Calculated properties

Compound; System; Functional; Remark; log10 of the fractional coverage of physisorbed or chemisorbed intact molecules in equilibrium with the gas at 250 °C, not counting reactions
a-SiO₂ (4.1 OH/nm²); aniline adsorbed, at a gas pressure of 10 Pa, in a 1.45 nm² simulation cell; transition-state theory on ωB97M-V//r2SCAN+rVV10; "not checked against measurements; one patch of a glass that a learned potential made; the slab has a lower form"; -2.7